{"compound": "bare Cu(111) slab", "system": "full inhibitor layer of phenylphosphonic acid (bound by PhPO3H2 → PC6H6O3* + ½ H2), 1.48 nm² periodic slab, molecular surface concentration 4.7 nm⁻²", "method": "r2SCAN+rVV10", "remark": "some protons have moved", "mean length of the O-Cu bonds to the surface [Å]": 2.07, "mean Bader charge of a molecule's largest adsorbed fragment [e]": -0.68, "change in the cell's dipole moment from the uninhibited surface (positive if its positive end points outward) [e Å]": 1.47}